Simulation summary

Formula  Case  Method  Remark  Result
Ga-doped Si (Fd-3m, 3.12 at.% substitutional Ga, 1.5×10²¹ cm⁻³)  non-SOC calculation, ordered array of neutral impurities, host at its undoped r2SCAN lattice constants  TASK on r2SCAN geometries  the same calculation in HSE06 missed its lab check  calculated doping-induced band gap change between the host-like band edges -0.108 eV
amorphous HfSiO4 network  reaction Hf-O + H2 → Hf-H + H-O of one molecule with one Hf-O bond, lowest among the bonds of this kind examined  r2SCAN on r2SCAN+rVV10 geometries  the same calculation in r2SCAN+rVV10 missed its lab check on reaction energies; a learned potential made the glass; the search is unsure in glasses with a metal; the attacked bond doesn't fully break  energy of the product minus that of the free molecule plus the empty glass 0.28 eV